Computed values

Compound	Space group	Case	Method	Remark	Result
a stack of pseudomorphic AlAs on GaAs(001)	-	interface 1	r2SCAN meta-GGA	the same calculation in HSE06 missed its lab check	valence band offset (VBM of GaAs less that of AlAs) 0.51 eV
polar orthorhombic (Pca21) Hf₀.₅Zr₀.₅O₂ with Al on 12.5% of the cation sites and F on 6.25% of the anion sites	-	mechanically free, single Hf₁₄Zr₁₄Al₄O₆₀F₄ SQS, monodomain, long axis as 1, polarization as 3, sign of P taken from the fluorite reference	DFT-LDA	not checked against measurements; a more distorted form of the stress-free polar phase is lower	piezoelectric coefficient e33 -1.63 C/m2; piezoelectric coefficient e31 -1.84 C/m2; piezoelectric coefficient e32 -1.62 C/m2; piezoelectric coefficient e15 -0.36 C/m2; piezoelectric coefficient e24 0.69 C/m2
Zn-doped tetragonal (P42/nmc) ZrO₂ with Zn on 6.25% of cation sites and compensating vacancies on 3.12% of O sites	-	0 GPa, Zr₃₀Zn₂O₆₂ quasirandom supercell, single configuration	r2SCAN+rVV10	-	average Z*_Born(Zn) 2.41 e; average Z*_Born(Zr) 5.37 e; average Z*_Born(O) -2.68 e
a-SiO₂ slab with 4.1 surface OH per nm²	-	reaction O-H* + HfCp(NMe2)3 → O-Hf(NMe2)3* + CpH (HfCp(NMe2)3 = (cyclopentadienyl)tris(dimethylamido)hafnium), in-plane cell area 1.45 nm²	r2SCAN+rVV10	not checked against measurements; includes a surface proton's move; one patch of a glass that a learned potential made; the slab has a lower form	ΔE, separated reactants → adsorbed products -1.08 eV; ΔE, separated reactants → separated products -0.67 eV; desorption energy E_des of the gas-phase product 0.41 eV
H loss from adsorbed CH₃N to give CH₂N* and H* on β-Mo₂N(001) with Mo/N termination	-	-	optB88-vdW//rev-vdW-DF2	the same calculation in rev-vdW-DF2 missed its lab check	activation barrier relative to the adsorbed reactant 0.53 eV
unsupported (112) nanosheet comprising 8 cationic layers of t-ZrO₂ (P42/nmc)	-	Miller indices refer to a 3.6 × 3.6 × 5.2 Å cell, 1×2 supercell, clean surfaces	r2SCAN+rVV10	not checked against measurements	parent-crystal ΔE vs. bulk monoclinic (P21/c) 60.9 meV per cation
amorphous Si₃N₄ bearing 4.3 fluorine atoms and 4.3 NH groups per square nanometer	-	reaction N-H* + Ru(tmm)(CO)3 → N-Ru(CO)3(tmm·H)* (Ru(tmm)(CO)3 = tricarbonyl(trimethylenemethane)ruthenium), in-plane cell area 1.16 nm²	optB88-vdW//r2SCAN+rVV10	not checked against measurements; its edge-sharing tetrahedra may be unusually reactive; one patch of a glass that a learned potential made; the slab has a lower form	ΔE, separated reactants → adsorbed products -0.55 eV
tantalum-doped β-Ga₂O₃ (C2/m) at a doping level of 9.5×10²⁰ cm⁻³ (2.5% of the gallium sites)	-	uncharged dopants in a regular array, each next to 6 oxygen atoms, r2SCAN lattice as before doping, SOC ignored	r2SCAN meta-GGA	not checked against measurements	Fermi level relative to the conduction band minimum of the undoped host at the same electron concentration with a jellium background 1.046 eV
amorphous In-Ga-Zn-O (In:Ga:Zn = 1:2:1)	-	O atom (bonded to 2 In and 1 Ga; 2.73 Å from the defect) at interstitial H (charge -1; as H on metal; nearest metals In at 1.8 Å, In at 2.6 Å, In at 3.2 Å, In at 3.4 Å and Ga at 3.4 Å)	r2SCAN meta-GGA	such values missed their lab check; a learned potential made the glass; usually not the lowest form at this charge	oxygen-17 quadrupolar coupling C_Q 4.71 MHz; EFG asymmetry parameter η 0.73
the reaction Ru(Me-amd)2(CO)* → Ru(Me-amd)(CO)* + Me-amd* on Ru(0001)	-	Me-amd: N,N'-dimethylacetamidinate	harmonic transition-state theory on r2SCAN+rVV10//rev-vdW-DF2	the same calculation in rev-vdW-DF2 missed its lab check on barriers	log10(kf/s⁻¹) at 200 °C 9.0; log10(kf/s⁻¹) at 300 °C 10.1; log10(kf/s⁻¹) at 400 °C 10.8; log₁₀(k_−1/s⁻¹), reverse step, per site with θ = 1 for each reacting adsorbate, T = 300 °C 4.1
individual Pt atom on a free-standing 1H-MoS₂ membrane with a defect cut from its upper face by removing one Mo and three S atoms bonded to it	-	-	HSE06+rVV10 on r2SCAN+rVV10 geometries	not checked against measurements; a trap on the path costs more to leave; from below, a trap on the path costs more to leave; leaving the opening costs more	through-sheet diffusion barrier from below, starting at the landing site 0.91 eV
low-density amorphous InGaZnO₄ (5.24 g/cm³)	-	O atom (neighbours Ga at 1.75 Å (which has 4 O), Zn at 1.90 Å (4 O), In at 2.16 Å (4 O); 3.3 Å from the defect) at an O vacancy holding one H (charge -1; as H on metal; the missing O was bonded to 2 In and 2 Zn; nearest metals In at 1.7 Å, Zn at 1.8 Å, In at 2.1 Å, Zn at 2.3 Å and Ga at 3.4 Å)	HSE06 on r2SCAN geometries	such values missed their lab check; a learned potential made the glass; it may ionize in a larger cell; metals trap two of the electrons, and in HSE06 such forms are almost never as stable as charge +1	oxygen-17 quadrupolar coupling C_Q 4.84 MHz; EFG asymmetry parameter η 0.62
H-covered Si(001)-2×1	-	reaction GeH3SiH3(g) + H* → SiH3* + GeH4(g) (exchange with a surface group; the two bonds swap partners) at a surface Ge atom next to Ge, 2.36 nm² cell	transition-state theory on rev-vdW-DF2//r2SCAN+rVV10	not checked against measurements	log10 of the barrier-crossing rate in s⁻¹ per vacant site from the gas phase at 400 °C and 1 Torr -10.1; log10 of the barrier-crossing rate in s⁻¹ per vacant site from the gas phase at 600 °C and 1 Torr -7.1; log10 of the barrier-crossing rate in s⁻¹ per vacant site from the gas phase at 800 °C and 1 Torr -5.2; log10 of the barrier-crossing rate in s⁻¹ per vacant site from the gas phase at 1000 °C and 1 Torr -3.8; log_10 k(400 °C) for barrier crossing by the adsorbed reactant (k in s⁻¹) -1.4; log_10 k(600 °C) for barrier crossing by the adsorbed reactant (k in s⁻¹) 2.0
eta2-CuAl	C2/m, No. 12	-	r2SCAN + spin-orbit coupling	not checked against measurements	Sharvin conductance per unit area through the (111) plane 0.630 ×10¹⁵ S/m²; orientation-averaged ballistic conductance per unit area 0.612 ×10¹⁵ S/m²
dissociative ionization of gaseous YF by electron impact to give Y + F⁺ + 2 e⁻	-	-	ωB97M-V//ωB97X-D3(BJ)	not checked against measurements; an atom's spin-orbit lowering may be too small	0 K thermochemical threshold energy 24.29 eV
SiN on Si-terminated NiSi₂(111)	-	-	rev-vdW-DF2	-	nearest surface Si distance from adsorbate N 1.68 Å; nearest surface Ni distance from adsorbate N 2.15 Å; nearest surface Ni distance from adsorbate Si 2.48 Å; shortest bond from adsorbate Si to surface Si 2.56 Å; d(N–Si) in the adsorbate 1.69 Å
amorphous In-Ga-Zn oxide (In:Ga:Zn = 4:1:1)	-	O atom (bonded to 1 In and 2 Ga; 3.94 Å from the defect) at an O vacancy (charge +2; the missing O was bonded to 2 In and 2 Zn; nearest metals In at 2.0 Å, Zn at 2.4 Å, In at 2.7 Å, Zn at 2.8 Å and In at 3.4 Å)	HSE06 on r2SCAN geometries	such values missed their lab check; a learned potential made the glass; includes a lasting rearrangement of the glass	oxygen-17 quadrupolar coupling C_Q 5.18 MHz
CH₃I(ads) → CH₃(ads) + I(ads) on Si-terminated CoSi₂(111)	-	-	harmonic transition-state theory on RPBE//rev-vdW-DF2	the reactant is unbound in this method, so this means little	log10(kf/s⁻¹) at 200 °C 5.3; log10(kf/s⁻¹) at 300 °C 6.6; log10(kf/s⁻¹) at 400 °C 7.6
otherwise clean Si(001)-2×1, calculated in a cell of four dimers	-	reaction Cl* + H* → HCl(g) (recombinative desorption) at neighbouring atoms of two dimers in one row (Si-Cl and Si-H), 1.18 nm² cell	r2SCAN+rVV10	-	change in the reaction energy on including ZPE, with the products fully separated -0.08 eV
Cu(111) (clean surface)	-	1,3-diisopropylimidazol-2-ylidene adsorbed, in-plane cell area 1.48 nm²	transition-state theory on r2SCAN+rVV10	-	Arrhenius activation energy for molecular desorption (250 °C) 2.22 eV; log10(ν_des / s⁻¹) for desorption of the intact molecule at 250 °C 17.9; 150 °C rate constant for desorption as the intact molecule, as log10(k/s⁻¹) -8.6; 250 °C rate constant for desorption as the intact molecule, as log10(k/s⁻¹) -3.5; 350 °C rate constant for desorption as the intact molecule, as log10(k/s⁻¹) -0.1; 450 °C rate constant for desorption as the intact molecule, as log10(k/s⁻¹) 2.4
cyclo-CH₂CH₂CH₂CH₂CH₂CH₂CH₂CH₂ adsorption structure on Rh(211)	-	-	rev-vdW-DF2	-	ΔZPE of adsorption -0.09 eV; net Bader charge of the adsorbate 0.03 e; work function change upon adsorption at one adsorbate per 1.07 nm² -0.78 eV; wavenumber of the stiffest harmonic adsorbate mode 2972 cm-1
amorphous Ga₂O₃ (a-Ga₂O₃)	-	Ga atom (bonded to 5 O; 2.19 Å from the defect) at an O vacancy (charge +2; the missing O was bonded to 3 Ga; nearest metals Ga at 1.8 Å, Ga at 2.2 Å, Ga at 2.4 Å, Ga at 2.4 Å and Ga at 3.2 Å)	LAK on r2SCAN geometries	such values missed their lab check; a learned potential made the glass; includes a lasting rearrangement of the glass; the sign means little, as η is near 1	⁷¹Ga quadrupole coupling constant (C_Q) 10.4 MHz
extra Cl atom at an interstitial site in an amorphous HfO₂ stack between TiN(001) electrodes, O-enriched by 5.2 per nm²	-	interface #1, 2.3 Å from the electrode's outermost atomic layer, 8.6×10¹³/cm²	GGA-PBEsol	one site in one model; the defect moves or rebonds away from this site	Bader electrons gained by the electrode from the defect -0.61; Bader charge of the Cl atom -0.65 e
β-ZrF4(100) with one added ZrF4 unit	-	reaction Zr* + F* + Zn(C2H5)2(g) → Zr(C2H5)* + ZnF(C2H5)(g) at the added Zr atom (originally bonded to 6 F), 1.54 nm² cell	r2SCAN+rVV10	not checked against measurements	reaction energy of ligand uptake 0.76 eV